HSE06 (partly with r2SCAN force constants) + T-matrix and Boltzmann transport gives Co_{Ga} in β-gallium(III) oxide (space group C2/m) (octahedral Ga site, neutral charge state, defect concentration 1 × 10²⁰ cm⁻³) (remark: the same calculation in r2SCAN missed its lab check; the longest shear waves are probably too slow) an avg. phonon-defect scattering rate (ΔIFC only, f = 1 THz) of 0.068 ns⁻¹.
PBEsol (partly with r2SCAN force constants) + T-matrix and Boltzmann transport gives Ca_{C} in 3C-silicon carbide (1×10²⁰ defects per cm³ in the +3 charge state, 1 unpaired spin each, Ca displaced from the lattice site, without phonon-carrier scattering) (remark: the same calculation in r2SCAN missed its lab check on dopants that give free carriers; the defect's scattering is probably a little low; leaves out scattering by the defect's spin or reorientation; from a small supercell, whose images affect the defect strongly) an avg. phonon-defect scattering rate (ΔIFC only, f = 2 THz) of 0.77 ns⁻¹, an avg. phonon-defect scattering rate (ΔIFC only, f = 3 THz) of 8.3 ns⁻¹, an avg. phonon-defect scattering rate (ΔIFC only, f = 4 THz) of 220 ns⁻¹, an avg. phonon-defect scattering rate (ΔIFC only, f = 6 THz) of 150 ns⁻¹, an avg. phonon-defect scattering rate (ΔIFC only, f = 8 THz) of 200 ns⁻¹ and an avg. phonon-defect scattering rate (ΔIFC only, f = 12 THz) of 180 ns⁻¹.